Computed values

Within HSE, K₂TaF₇ [Pnma, No. 62] is found to have a calculated band gap E_g of 7.90 eV.
Mn₂SnO₄ [Pbam, No. 55] was studied in HSE, where its calculated band gap E_g equals 1.97 eV.
Within HSE, CaTeS₂Br [P2₁/m, No. 11] is found to have a calculated band gap E_g of 0.00 eV.
Within HSE, Cs₂RhCl₆ [Fm3̄m, No. 225] is found to have a calculated band gap E_g of 1.46 eV.
Within r²SCAN, LaAgIn₆ [Cmmm, No. 65] is found to have a calculated band gap E_g of 0.00 eV.
Within HSE, C₁₀H₈F₂O₂ [P1̄, No. 2] is found to have a calculated band gap E_g of 6.12 eV.
Within HSE, RbNa₂AlF₆ [P2₁/c, No. 14] is found to have a calculated band gap E_g of 8.69 eV.
Na₂PbMgF₆ [R3, No. 146] was studied in HSE, where its calculated band gap E_g equals 6.15 eV.